hexagonal CuY (space group #194), lattice parameters set to YPt values
functional: DFT-PBEsol
net magnetization: 0.0 Bohr magnetons per atom